crystal	symmetry	functional	E_form [eV/atom]
AgCu2Se2	Pmma	r²SCAN+rVV10	-0.13